crystal, symmetry, case, functional, remark, result
L12 Ni3Ge, Pm-3m, dilute B solute on Ge's site, r2SCAN, -, heat of solution at saturation 1.84 eV; change of volume -6.5 Å³ per solute atom
rock-salt ScS, Fm-3m, dilute Sn solute, r2SCAN, it replaces S, heat of solution at saturation 1.08 eV; change of volume 15.2 Å³ per solute atom
tetragonal Ru2SrP2, No. 139, dilute Mn solute, r2SCAN, it replaces Ru, heat of solution at saturation 0.75 eV; change of volume -2.1 Å³ per solute atom; solute moment 2.6 μB
tetragonal Pt2Si, -, dilute S solute, r2SCAN, it replaces Si, heat of solution at saturation 2.54 eV; change of volume 3.9 Å³ per solute atom